Compound & Symmetry & System & Functional & Surface energy σ [J/m²] \\
\hline
Dy2CO & I41/amd & (100) surface & r²SCAN & 1.1 \\